Computed values

## ScZr2Sn2 in P4/mbm, no. 127
r²SCAN results
cell volume per atom: 23 Å³ per atom

## LaZn2GaGe in P4/nmm
r²SCAN results
volume-normalized absorption cross section of a small nanosphere in water (400–700 nm): 11 μm²/μm³
volume-normalized absorption cross section of a small nanosphere in water (700–1350 nm): 4.4 μm²/μm³

## EuIrIn4 in Cmcm, no. 63
r²SCAN results
interband imaginary permittivity ε″ at 3 eV: 12
interband imaginary permittivity ε″ at 5 eV: 6.4

## Ca2Pt2In3Sn in Cm, no. 8
r²SCAN results
worst-axis resistivity scaling figure of merit ρ0 × λ: 21.0 ×10⁻¹⁶ Ω m²

## Li3TaO4 in I4/mmm
r2SCAN + spin-orbit coupling results
energy separation of the spin-split valence bands: 0.00 meV
valence-band spin-splitting constant: 0.00 eV Å
CB spin splitting: 0.00 meV
spin-splitting parameter α of the conduction band: 0.00 eV Å

## C18H12CuN2O2 in P21/c, no. 14
HSE results
calculated minimum direct band gap: 2.28 eV

## BaLaCu2O5 in P4/mmm, no. 123
r²SCAN results
cell volume per atom: 13 Å³ per atom

## NiS2O6 in R3, no. 146
r2SCAN+U+rVV10 shifted to the HSE06 gap results
zero-frequency electronic refractive index: 1.73
optical permittivity ε_opt: 2.99
n(589 nm): 1.75
birefringence Δn at long wavelengths: 0.073
Δn(589 nm): 0.076
Abbe no.: 52

## Sc3GaO6 in R-3, no. 148
r2SCAN + spin-orbit coupling results
energy separation of the spin-split valence bands: 0.00 meV
valence-band spin-splitting constant: 0.00 eV Å
CB spin splitting: 0.00 meV
spin-splitting parameter α of the conduction band: 0.00 eV Å

## CrP4O11 in P21/c
r2SCAN+U results
Vzz(Cr): -4.99 ×10²¹ V/m²
asymmetry parameter η of the Cr EFG tensor: 0.01
Cr quadrupolar coupling constant CQ (absolute value): 18.1 MHz
highest pure quadrupole resonance frequency of chromium: 9.04 MHz

## La2YSbO7 in Imma, no. 74
HSE results
calculated minimum direct band gap: 4.73 eV
calculated Eg^SOC: 4.53 eV
calculated lowest direct bandgap including spin-orbit interaction: 4.73 eV

## Ti2PdSn in I4/mmm, no. 139
r²SCAN results
worst-axis resistivity scaling figure of merit ρ0 × λ: 22.5 ×10⁻¹⁶ Ω m²
transport spin polarization Pt: -22 %

## C12H24Br2CaN6O7 in C2
r2SCAN+rVV10 results
electron effective mass mn* (density of states): 2.3 m_0
effective DOS Nc (T = 300 K): 8.9e+19 cm^-3
energy difference between the first and second conduction bands: 0.02 eV
effective mass of a hole (m*h): 4.2 m_0
density of states effective mass of holes: 9.5 m_0
effective DOS Nv (T = 300 K): 7.4e+20 cm^-3

## TaAgZn2 in P4/mmm, no. 123
r²SCAN results
volume-normalized absorption cross section of a small nanosphere in water (400–700 nm): 17 μm²/μm³
volume-normalized absorption cross section of a small nanosphere in water (700–1350 nm): 5.7 μm²/μm³

## Li2BiNpTe4 in P2/m, no. 10
r2SCAN+rVV10 results
magnetic moment per atom: 0.0 μ_B/atom

## MnHf4N5 in I4/m, no. 87
HSE results
calculated bandgap: 0.0 eV